the gas-phase reaction LaCp3(NHMe2) → LaCp3 + HNMe2 was studied in a collision-limit estimate on r²SCAN-D4//PBE0-D3(BJ) (remark: not checked against measurements), where its log10 of an upper bound on the high-pressure rate constant in s⁻¹ at 200 °C equals 9.7, its log10 of an upper bound on the high-pressure rate constant in s⁻¹ at 300 °C equals 11.2 and its log10 of an upper bound on the high-pressure rate constant in s⁻¹ at 400 °C equals 12.2.
Within r2SCAN, an H atom (neighbours Zn at 1.74 Å (which has 4 O), In at 1.86 Å (4 O); nearest O at 2.71 and 2.72 Å) at an O vacancy holding one H (charge +1; as H on metal; the missing O was bonded to 1 In and 2 Zn; nearest metals Zn at 1.8 Å, In at 2.2 Å, Zn at 2.9 Å, Ga at 3.1 Å and Ga at 3.2 Å) in low-density amorphous InGaZnO$_{4}$ (5.24 g/cm³) (remark: such values missed their lab check, which had only other elements; a learned potential made the glass) is found to have a nuclear quadrupole coupling constant C_Q of ²H of 0.051 MHz and a quadrupole asymmetry parameter η of 0.47.
the surface reaction AlFI* → AlF* + I* on the Al-terminated γ-TiAl(110) surface was studied in harmonic transition-state theory on RPBE//rev-vdW-DF2, where its log10 of the forward rate coefficient in s⁻¹ at 200 °C equals 9.9, its log10 of the forward rate coefficient in s⁻¹ at 300 °C equals 10.5, its log10 of the forward rate coefficient in s⁻¹ at 400 °C equals 10.8 and its log10 of the reverse rate coefficient in s⁻¹ per surface site at 300 °C, for unit coverages of the reacting species equals 11.8.
Within r2SCAN, wurtzite AlN with Ca on 8.33% of the cation sites and Ti on 8.33% of the cation sites ((0001) film at +3% biaxial strain, one quasi-random Al40Ca4Ti4N48 cell) (remark: not checked against measurements) is found to have a unit-cell dimension a of 3.279 Å and a c lattice parameter of 4.902 Å.